DFT results

V3OF11 (P1)
functional: HSE06
calculated Eg^dir: 2.98 eV

ZnSeBr (P2/m)
functional: HSE06
calculated Eg^dir: 2.64 eV
calculated SOC-corrected band gap: 2.52 eV

CoV2O6 (Amm2)
functional: HSE06
calculated Eg^dir: 2.72 eV

Cs3GeAsSe5 (P21/c)
functional: HSE06
calculated Eg^dir: 2.77 eV
calculated SOC-corrected band gap: 2.68 eV

C8H20Ga2O2 (P-1)
functional: HSE06
calculated Eg^dir: 5.97 eV
calculated SOC-corrected band gap: 5.89 eV

Y4Te2SeS4 (C2/m)
functional: HSE06
calculated Eg^dir: 2.38 eV
calculated SOC-corrected band gap: 2.10 eV
calculated Eg^dir (with SOC): 2.26 eV

CsNaNbCl6 (P-31c)
functional: HSE06
calculated Eg^dir: 1.61 eV

CdMnPoO6 (P-31c)
functional: HSE06
calculated Eg^dir: 2.56 eV
calculated SOC-corrected band gap: 2.57 eV